Computed values

According to r²SCAN+rVV10, the reaction [C4H12NSi]* + Ru(tmm)(CO)3 → [C4H12NSi]Ru(tmm)(CO)2* + CO (Ru(tmm)(CO)3 = tricarbonyl(trimethylenemethane)ruthenium) at a full inhibitor layer of bis(dimethylamino)dimethylsilane (bound by SiMe2(NMe2)2 + H* → SiC4H12N* + C2H7N; 2.0 per nm²) on β-Si3N4(0001) with 6.0 OH and 6.0 NH per nm² (1.50 nm² cell) (remark: an unconfirmed saddle; the slab has a lower form) has a transition-state Bader charge of the reacting N atom of -1.46 e, a transition-state Bader charge of the reacting Ru atom of 0.87 e and a transition-state Bader charge of the reacting C atom of 1.11 e.